First-principles data

1. monoclinic hafnium oxide (P2_1/c), Li substitutional on Hf (LiHf), charge -1, atom: Hf with 6 O at 2.04 to 2.20 Å, 3.7 Å from the defect: r2SCAN ΔSCF (remark: such values missed their lab check, which had only other elements; the frozen core may make Hf's shifts 10 to 20% too large) binding-energy shift of the Hf 4f photoemission peak from its position in the defect-free material -0.08 eV, initial-state component of the hafnium 4f XPS chemical shift, referenced to the defect-free host -0.08 eV, ΔE_B(Hf 4f) due to final-state effects (vs. the pristine host) 0.00 eV
2. orthorhombic HfO2(100) slab supported on non-crystalline SiO2, Hf atom (bonded to 7 O at 2.02 to 2.34 Å; 4.0 Å into the orthorhombic HfO2 from the interface) in a stack: r2SCAN ΔSCF on HSE06 geometries (remark: atoms' shifts narrowly missed their lab check; one small model of the interface; the frozen core made Hf's shifts 21% too large in test molecules) Hf 4f BE shift (vs. mean line inside orthorhombic HfO2) -0.07 eV
3. ordered Hf0.5Zr0.5O2 (Pc), oxygen divacancy (VO–VO), polar orthorhombic phase, Hf and Zr in alternate (001) planes, charge +2, on the O site with 2 Hf at 2.04 to 2.13 Å and 1 Zr at 2.17 Å and the O site with 2 Hf at 2.12 to 2.24 Å and 2 Zr at 2.15 to 2.26 Å, atom: Hf with 6 O at 2.05 to 2.72 Å, 1.9 Å from the defect: PBEsol ΔSCF on r2SCAN geometries (remark: such values missed their lab check, which had only other elements; the frozen core may make Hf's shifts 10 to 20% too large) binding-energy shift of the Hf 4f photoemission peak from its position in the defect-free material 0.14 eV
4. a-HfO2 on monolayer MoS2, Hf atom (bonded to 6 O at 2.02 to 2.46 Å; 2.1 Å from the defect's centre; 2.0 Å into the amorphous HfO2 from the interface) at an O dangling bond (backed by one Hf) (charge -1; 2.0 Å into the amorphous HfO2 from the interface) in a stack: r2SCAN ΔSCF on HSE06+D3(BJ) geometries (remark: atoms' shifts narrowly missed their lab check; one small model of the interface; the frozen core made Hf's shifts 21% too large in test molecules) Hf 4f CLS vs. mean BE inside defect-free a-HfO2 -0.41 eV